Formula & Space group & Theory & Remark & Energy of mixing from Nb2C and Ti2C in the P-3m1 structure [meV/atom] \\
\hline
TiNb5C3 & P31m & DFT-PBEsol & doubtful: the cell and its end members may not have kept one structure & -5.237 \\